1. NbIn2 [P4/mmm, No. 123]: r2SCAN meta-GGA shear elastic modulus 37.8 GPa, elastic modulus (E) 101 GPa, Poisson coefficient 0.33, mass density 8.26 g/cm3, bulk modulus under hydrostatic loading 99.8 GPa, universal elastic anisotropy index 5.8
2. C34H20F4O2 [P-1, No. 2]: r²SCAN+rVV10 shear elastic modulus 5.3 GPa, elastic modulus (E) 14.0 GPa, Poisson coefficient 0.33, mass density 1.54 g/cm3, bulk modulus under hydrostatic loading 12.7 GPa, universal elastic anisotropy index 21
3. Ba3MnN3 [P63/m, No. 176]: r2SCAN meta-GGA shear elastic modulus 23.1 GPa, elastic modulus (E) 58.0 GPa, Poisson coefficient 0.26, mass density 5.31 g/cm3, bulk modulus under hydrostatic loading 36.5 GPa, universal elastic anisotropy index 0.39
4. MgPd6Au [P4/mmm, No. 123]: r2SCAN meta-GGA shear elastic modulus 46.1 GPa, elastic modulus (E) 126 GPa, Poisson coefficient 0.37, mass density 11.6 g/cm3, bulk modulus under hydrostatic loading 161 GPa, universal elastic anisotropy index 1.5
5. Y3Cu2Si4 [C2/m, No. 12]: r2SCAN meta-GGA shear elastic modulus 73.1 GPa, elastic modulus (E) 178 GPa, Poisson coefficient 0.22, mass density 5.00 g/cm3, bulk modulus under hydrostatic loading 102 GPa, universal elastic anisotropy index 0.21
6. AgMo6S8 [R-3, No. 148]: r2SCAN meta-GGA shear elastic modulus 30.7 GPa, elastic modulus (E) 81.9 GPa, Poisson coefficient 0.33, mass density 5.69 g/cm3, bulk modulus under hydrostatic loading 76.1 GPa, universal elastic anisotropy index 2.6
7. La2RhGa2 [C2/m, No. 12]: r2SCAN meta-GGA shear elastic modulus 21.6 GPa, elastic modulus (E) 58.2 GPa, Poisson coefficient 0.35, mass density 6.98 g/cm3, bulk modulus under hydrostatic loading 64.3 GPa, universal elastic anisotropy index 0.88
8. ScTi2VO6 [P1]: r²SCAN+U shear elastic modulus 80.9 GPa, elastic modulus (E) 213 GPa, Poisson coefficient 0.32, mass density 4.39 g/cm3, bulk modulus under hydrostatic loading 190 GPa, universal elastic anisotropy index 0.11
9. ZnVMoO4 [C2/c, No. 15]: r²SCAN+U shear elastic modulus 57.1 GPa, elastic modulus (E) 155 GPa, Poisson coefficient 0.36, mass density 5.79 g/cm3, bulk modulus under hydrostatic loading 178 GPa, universal elastic anisotropy index 0.16
10. Nb3Mo3Al2 [R32, No. 155]: r2SCAN meta-GGA shear elastic modulus 92.4 GPa, elastic modulus (E) 240 GPa, Poisson coefficient 0.30, mass density 7.94 g/cm3, bulk modulus under hydrostatic loading 199 GPa, universal elastic anisotropy index 0.31
11. Sc4Pt3In [P4/mmm, No. 123]: r2SCAN meta-GGA shear elastic modulus 42.0 GPa, elastic modulus (E) 113 GPa, Poisson coefficient 0.35, mass density 9.75 g/cm3, bulk modulus under hydrostatic loading 126 GPa, universal elastic anisotropy index 0.90
12. Sc5Au4Al [P4/mmm, No. 123]: r2SCAN meta-GGA shear elastic modulus 38.4 GPa, elastic modulus (E) 103 GPa, Poisson coefficient 0.34, mass density 8.90 g/cm3, bulk modulus under hydrostatic loading 107 GPa, universal elastic anisotropy index 1.4